Computed values

r2SCAN meta-GGA predicts that vacancy-mediated Ga diffusion in PtAl2 (Fm-3m, #225) (at an Al lattice site with a paired Al vacancy, rich limits bounded by the pure elements or by spontaneously forming vacancies, no competing compounds included) (remark: this method missed its lab check; diffusion in real samples may be far faster) has an activation energy for diffusion including vacancy formation in the platinum-rich limit of 1.99 eV and an activation energy for diffusion including vacancy formation in the aluminum-rich limit of 3.44 eV.